With rev-vdW-DF2, we obtain for the band of the O-H stretch of hydrogen-bonded OH bonded to Si (the higher in wavenumber of 2 such; one mode per cell) at the reacting site before the step (O)2Hf(NEtMe)2* + H2O → (O)2Hf(NEtMe)(OH)* + HNEtMe (earlier: Hf(NEtMe)4 binds at O-H and loses NEtMe as HNEtMe, then the grafted group loses NEtMe as HNEtMe to another O-H) on amorphous SiO2 with 4.1 OH per nm² (1.5 nm² cell) (remark: such values missed their lab check in r2SCAN+rVV10; one small patch, and a learned potential made the glass) a harmonic frequency ω of 3422 cm^-1.